Calculated properties

| Formula | System | Method | Remark | Result |
|---|---|---|---|---|
| 1T-HfS2 monolayer, free-standing, with adjacent upper-face and lower-face S vacancies at minimum separation and one V atom | where it lands | r2SCAN+rVV10 | this method missed its lab check | out-of-plane distance from the centre plane of the sheet 1.68 angstrom |
| one K atom on a free-standing h-BN monolayer with a four-atom vacancy (one N atom plus its three nearest neighbors removed) | where it lands | r2SCAN+rVV10 | this method missed its lab check | out-of-plane distance from the centre plane of the sheet 1.33 angstrom |
| one Bi atom on a perfect InSe monolayer without a substrate | where it lands | r2SCAN+rVV10 | this method missed its lab check | out-of-plane distance from the centre plane of the sheet 5.45 angstrom |
| single Ag atom on suspended pristine single-layer h-BN, 4% biaxial tension applied | at the transition state for passing through | r2SCAN+rVV10 | - | out-of-plane distance from the centre plane of the sheet 0.14 angstrom; net Bader charge of Ag 0.34 e; m_Hirshfeld(Ag) 0.24 Bohr magnetons; spin moment of the whole cell (N↑ − N↓) 1 Bohr magnetons; shortest Ag–B interatomic distance 2.01 angstrom; shortest Ag–N interatomic distance 2.03 angstrom |
| single In atom on freestanding monolayer h-BN with a single B vacancy whose 3 rim atoms are exchanged for O | where it lands | r2SCAN+rVV10 | this method missed its lab check | out-of-plane distance from the centre plane of the sheet 2.55 angstrom |
| one Re atom on free-standing pristine monolayer 1H-MoTe2 | at its deepest site | r2SCAN+rVV10 | - | out-of-plane distance from the centre plane of the sheet 0.00 angstrom; net Bader charge of Re 0.05 e; m_Hirshfeld(Re) 0.32 Bohr magnetons; spin moment of the whole cell (N↑ − N↓) 1 Bohr magnetons; shortest Re–Mo interatomic distance 2.59 angstrom; shortest Re–Te interatomic distance 2.68 angstrom |
| one Co atom on free-standing pristine graphene, at 4% biaxial tension | where it lands | r2SCAN+rVV10 | this method missed its lab check | out-of-plane distance from the centre plane of the sheet 1.45 angstrom |
| one Ti adatom on freestanding perfect 1H-WSe2 monolayer with the in-plane lattice expanded by 6% biaxially | at the transition state for passing through | r2SCAN+rVV10 | the highest hop lies on one face, not in the crossing | out-of-plane distance from the centre plane of the sheet 3.11 angstrom; net Bader charge of Ti 1.06 e; shortest Ti–Se interatomic distance 2.46 angstrom; shortest Ti–W interatomic distance 3.30 angstrom; structural deformation energy of the sheet 0.21 eV |